wurtzite GaN (P63mc), Fe on Ga's site next to O on N's site, charge 0, spin 2, about Cs symmetry, nucleus: Ga with 4 N at 1.91 to 1.96 Å, 3.2 Å from the atom with the most spin, mean of 2 alike by HSE06 hybrid DFT (remark: the isotropic part lacks core polarization) => isotropic hf interaction constant a of ⁶⁹Ga 8.29 MHz, b(⁶⁹Ga) (axial hf term, A∥ = a + 2b) 0.68 MHz
monoclinic gallium(III) oxide, calcium on the gallium site complexed with fluorine on the oxygen site, charge +1, spin 1/2, on the O site with 3 Ga at a mean 1.91 Å and the Ga site with 6 O at a mean 2.00 Å, about C1 symmetry, nucleus: Ga with 4 O at 1.80 to 1.90 Å, 1.9 Å from the atom with the most spin by DD-PBE0 on HSE06 geometries (remark: the isotropic part lacks core polarization) => isotropic hf interaction constant a of ⁶⁹Ga -73.2 MHz, b(⁶⁹Ga) (axial hf term, A∥ = a + 2b) 2.04 MHz
zinc-blende GaAs (F-43m), Na on Ga's site, charge -1, spin 1/2, about C3v symmetry, nucleus: Ga with 4 As at 2.44 to 2.45 Å, 5.84 Å from the atom with the most spin, mean of 3 alike by DD-PBE0 on HSE06 geometries (remark: the isotropic part lacks core polarization) => isotropic hf interaction constant a of ⁶⁹Ga 11.8 MHz, b(⁶⁹Ga) (axial hf term, A∥ = a + 2b) 4.22 MHz